DFT results

Calculations on cesium hexaiodostannate double perovskite with r2SCAN+rVV10 yield a mass per unit volume of 4.86 g cm⁻³, a formation energy with respect to competing phases of -34 meV atom⁻¹ and an atomization energy per atom of 2.61 eV/atom.